First-principles data

DFT-PBE gives the (11-20) facet of GeSiCSn (R3m) (t_film = 5.6 Å) (remark: doubtful: it includes the strain energy of another functional's geometry) a surface energy per unit area of 1.07 J m⁻².
PET-MAD-S 1.6 (machine-learned potential) gives the (11-20) facet of copper indium oxide (R3m) (t_film = 3.5 Å) a surface energy per unit area of 0.70 J m⁻².
SevenNet-l3i5 (machine-learned potential) predicts that the (11-20) facet of wurtzite gallium phosphide (t_film = 5.8 Å) has a surface energy per unit area of 0.67 J m⁻². In the lab, GaP (zinc-blende, F-43m) shows a surface energy of 1.9 J/m² ((110) face).
DFT-PBE predicts that the (001) facet of ordered Hf0.5Zr0.5O2 (P2_1/c) (t_film = 5.4 Å) has a surface energy per unit area of 1.19 J m⁻².